First-principles data

Task: estimate the r²SCAN molecular dynamics result for one impact of a neutral 5 eV H atom on single layer of WSe2 (incident along the normal, aimed at a point 0.1 Å from the highest W atom, on a line that passes 1.84 Å from Se at the top and 1.87 Å from Se at the top, slab at 0 K) (remark: not checked against measurements; the error in the total energy is over a tenth of the energy lost; one trajectory, not a mean).
Answer: reflected H kinetic energy 4.82 eV and scattered H energy normalized to its incident energy 96.3 %